Computed values

Within PET-MAD, by classical dynamics at 300 K, AlGe₂Sc₂ in No. 127 (temperature: 1600) is found to have a linear expansion coefficient α at 300 K from uMLIP molecular dynamics of 14.2 ×10⁻⁶ K⁻¹.
Within PET-OMat, by classical dynamics at 300 K, CePtSi in No. 44 (temperature: 1200) is found to have a linear expansion coefficient α at 300 K from uMLIP molecular dynamics of 10.6 ×10⁻⁶ K⁻¹.